## low-density amorphous structure of InGaZnO$_4$ at 4.75 grams per cubic centimetre, In atom (bonded to 4 O; 3.83 Å from the defect) at an O vacancy holding one H (charge +1; as H on metal; the missing O was bonded to 3 In; nearest metals In at 2.0 Å, In at 2.2 Å, In at 2.3 Å, Ga at 3.2 Å and Zn at 3.6 Å)
HSE06 on r²SCAN geometries results
remark: such values missed their lab check, which had only other elements; a learned potential made the glass
¹¹⁵In quadrupolar coupling constant C_Q: -125 MHz